{"compound": "Ti₃Fe₈Pt", "space_group": "P3m1", "system": "neutral titanium vacancy (next to 12 Fe, 3 Pt and 1 Ti), 36-atom supercell", "method": "DFT (PBEsol)", "remark": "doubtful", "electronic density of states near the Fermi level (within about 0.4 eV) [states/eV per atom]": 1.206, "spin polarization near EF [%]": -11.10, "M_tot per cell [μB]": 28.84, "maximum local spin moment [μB]": 1.670}
{"compound": "Zr₂Rh₂Au", "space_group": "P4/mbm", "system": "titanium dopant on a zirconium site, 1 out of 12", "method": "r2SCAN meta-GGA", "lattice parameter along the a axis [Å]": 7.394, "lattice constant c [Å]": 3.245, "average distance from the dopant site to its 6 nearest neighbors [Å]": 2.623, "relative change in volume per atom [%]": -1.037}
{"compound": "BiTlF₆", "space_group": "R3̄", "system": "tin dopant on a bismuth site, 1 out of 4", "method": "r2SCAN meta-GGA", "ΔE_sub [eV]": -0.2}
{"compound": "BaGa₂SiSe₆", "space_group": "P1", "system": "neutral selenium vacancy (site 4 of 6), 30-atom supercell", "method": "r2SCAN meta-GGA", "average outward displacement of the defect's nearest neighbors [Å]": -0.440, "max. displacement of host atoms [Å]": 0.688}
{"compound": "Sr₂Ni₄Ga₃Sn", "space_group": "C222", "system": "zinc dopant on a nickel site (site 2 of 3), 1 out of 12", "method": "r2SCAN+rVV10", "ΔE_sub [eV]": 0.2}
{"compound": "KH₂MnPO₅", "space_group": "Pmn2₁", "method": "DFT (PBEsol)", "remark": "not the ground state", "cell volume per atom [Å3/atom]": 11}
{"compound": "Al2Ga3Sb3Se3", "space_group": "Pmm2", "method": "PET-OMat-S (machine-learned potential)", "cell volume per atom [Å3/atom]": 29}
{"compound": "W3MoSe3Te5", "space_group": "Cm", "system": "Ta substituting for W (site 2 of 3), 1 in 6", "method": "HSE06 hybrid DFT", "remark": "doubtful", "M_tot per cell [μB]": 0.000, "maximum local spin moment [μB]": 0.000}
{"compound": "Zr₈N₃O₂", "space_group": "C2/m", "method": "vdW-DF3-opt2", "electronic density of states near the Fermi level (within about 0.4 eV) [states/eV per atom]": 0.534}
{"compound": "HgFeC₄N₄S₄", "space_group": "I4̄", "system": "neutral carbon-on-nitrogen antisite, 28-atom supercell", "method": "DFT (PBEsol)", "average outward displacement of the defect's nearest neighbors [Å]": 0.008, "max. displacement of host atoms [Å]": 0.243}
{"compound": "CrFeRh14", "space_group": "P4/mmm", "system": "Cu substituting for Rh (site 2 of 5), 1 in 28", "method": "r2SCAN meta-GGA", "lattice parameter along the a axis [Å]": 5.354, "lattice constant c [Å]": 7.567, "average distance from the dopant site to its 12 nearest neighbors [Å]": 2.686, "relative change in volume per atom [%]": -0.496}
{"compound": "BeZnTe2", "space_group": "Cm", "system": "(010) surface, 4.1 Å film", "method": "HISS", "IP [eV]": 6.3}
{"compound": "GdCuO₂", "system": "(112̄0) surface slab, with a thickness of about 7 Å, orientation given in the ordered crystal's own axes", "method": "HSE06 hybrid DFT", "total magnetic moment per atom [μB per atom]": 1.8}
{"compound": "LiCrP2O7", "space_group": "P21", "system": "As substituting for O (site 1 of 7), 1 in 28", "method": "r2SCAN meta-GGA", "M_tot per cell [μB]": 11, "maximum local spin moment [μB]": 2.622}
{"compound": "GaAlBAs₃", "space_group": "Pm", "system": "indium dopant on a gallium site (site 1 of 2), 1 out of 4", "method": "r2SCAN meta-GGA", "lattice parameter along the a axis [Å]": 6.689, "unit cell dimension b [Å]": 3.811, "lattice constant c [Å]": 9.428, "average distance from the dopant site to its 4 nearest neighbors [Å]": 2.529, "relative change in volume per atom [%]": 2.262}
{"compound": "NbRu₅", "space_group": "Cmmm", "system": "(100) face, slab thickness = 3.8 Å", "method": "DFT (PBEsol)", "work function Φ [eV]": 4.5}